With ωB97M-V//PBE0-D3(BJ), we obtain for the gas-phase reaction SiMe3(NHMe) → SiHMe3 + HN=CH2 (remark: not checked against measurements) a reaction enthalpy at 298 K of 164.3 kJ/mol, a Gibbs energy of reaction at 298 K and 1 bar of 121 kJ/mol, a Gibbs energy of reaction at 500 K and 1 bar of 91 kJ/mol and a Gibbs energy of reaction at 700 K and 1 bar of 61 kJ/mol.
Calculations on the gas-phase reaction PBr3 + NH3 → PBr2(NH2) + HBr with CCSD(T)//PBE0-D3(BJ) (remark: not checked against measurements) yield a reaction enthalpy at 298 K of 2.8 kJ/mol.
Calculations on the ligand-exchange pathway from AlCl₃ + AlH₃ to AlHCl₂ + AlH₂Cl in the gas phase with ωB97M-V//ωB97X-D3(BJ) (remark: not checked against measurements) yield a reaction enthalpy at 298 K of -18.8 kJ/mol, a Gibbs energy of reaction at 100 °C and 1 bar of -26.7 kJ/mol, a Gibbs energy of reaction at 200 °C and 1 bar of -28.9 kJ/mol, a Gibbs energy of reaction at 300 °C and 1 bar of -31.1 kJ/mol and a Gibbs energy of reaction at 400 °C and 1 bar of -33.4 kJ/mol.
Calculations on the gas-phase reaction Si(CH3)3(OCH(CH2N(CH3)2)(CH3)) → Si(CH3)3(OCHCH3) + CH3N(CH2)CH3 with rev-vdW-DF2//PBE0-D3(BJ) (remark: not checked against measurements) yield a reaction enthalpy at 298 K of 297.2 kJ/mol.